r2SCAN predicts that interstitial fluorine in amorphous gallium zinc oxide (Ga:Zn = 1:1) (site occupied as fluoride at defect charge -1, F bound 1.87 Å from Ga and 2.15 Å from Zn, electron chemical potential at the CBM, ½F2 reference state) (remark: a learned potential made the glass; not checked against measurements; one site in one model) has a formation energy of the defect in the -1 charge state of -3.94 eV.
r2SCAN+rVV10//rev-vdW-DF2 predicts that Mo((CH3)3CN)2Cl adsorbed on Mo(110) (remark: the same calculation in rev-vdW-DF2 missed its lab check; some starts fell apart, so it may be short-lived) has an energy of formation from Mo(s), CH4(g), NH3(g), HCl(g) and H2(g) of 2.22 eV.
r2SCAN predicts that amorphous indium zinc oxide (1:1 In:Zn) with one O replaced by N (site: O, original coordination: 3 In (2.08, 2.12, 2.15 Å), Fermi level: CBM, reference states: ½N2 and ½O2) (remark: a learned potential made the glass; not checked against measurements, and a related check on crystals missed; a single hole may be bound too weakly; one site in one model; may include the glass's own relaxation) has a formation energy of the defect in the 0 charge state of 4.45 eV.
optB86b-vdW on r2SCAN geometries predicts that Va_Si^{0} in tetragonal tungsten disilicide (space group I4/mmm) (remark: not checked against measurements; may not be converged with the cell's size) has a formation energy referenced to bulk Si of 1.94 eV.
DD-PBE0 gives an interstitial O2 molecule in a-GaZnO with Ga:Zn = 2:1 (void-edge site that at charge 0 holds triplet O2 bound end-on to Zn, O–Zn = 2.34 Å, distal O not bonded to a metal, Fermi energy at the conduction band bottom, O2 gas as reference) (remark: a learned potential made the glass; not checked against measurements, and a related check on crystals missed; without dispersion; one site in one model) a formation energy of the defect in the -1 charge state of -0.58 eV and a formation energy of the defect in the -2 charge state of -1.74 eV.
RPBE//rev-vdW-DF2 gives CCHCHCCHC adsorbed on N-precovered Rh(111) with 4.0 N atoms per nm² (slab area 1.01 × 10⁻¹⁴ cm² per cell) (remark: the same calculation in rev-vdW-DF2 missed its lab check on clean surfaces; the layer rearranges into a higher form than its reference, and a lower one may exist) a formation energy relative to CH4(g) and H2(g) of 9.22 eV and an E_ads − E_ads(clean surface), positive if weaker of 0.89 eV.
optB88-vdW//rev-vdW-DF2 gives CH3CNCH3 adsorbed on the Al/Ni-terminated NiAl(110) surface (remark: the same calculation in rev-vdW-DF2 missed its lab check) a formation energy relative to CH4(g), NH3(g) and H2(g) of 2.62 eV.
RPBE//rev-vdW-DF2 predicts that CH2COH adsorbed on the Ni(111) surface (remark: the same calculation in rev-vdW-DF2 missed its lab check) has a formation energy relative to CH4(g), H2O(g) and H2(g) of 3.46 eV.
rev-vdW-DF2 gives adsorbed Ta(NH3)I4 on ε-TaN(10-11) (N termination) (remark: this method missed its lab check; some starts fell apart, so it may be short-lived) an E_form using solid Ta and HI, NH3 and H2 gases as references of -8.66 eV.
rev-vdW-DF2 gives C2 adsorbed on Si-terminated MnP-type RhSi(011) (axes b < a < c) (remark: this method missed its lab check) a formation energy relative to CH4(g) and H2(g) of 4.51 eV.
HISS predicts that an O vacancy near the interface of amorphous HfO2 on amorphous Al2O3 (0.5 Å into the amorphous HfO2 from interface 2, at a site bonded to 1 Al + 3 Hf, Fermi level at the VBM of amorphous HfO2, against O2 molecules) (remark: one site in one model; not converged with the cell's size; not checked against measurements) has a formation energy, charge state -2 of 16.42 eV.
optB88-vdW//rev-vdW-DF2 gives SiHCl adsorbed on the Ir(111) surface (remark: the same calculation in rev-vdW-DF2 missed its lab check) a formation energy relative to SiH4(g), HCl(g) and H2(g) of -2.75 eV.